Simulation summary

Compound  Space group  Theory  Remark  one-third of the trace of the high-frequency dielectric tensor  Long-wavelength index of refraction (isotropic average)
InAl2N3  P3m1  PBEsol  doubtful  5.740  2.396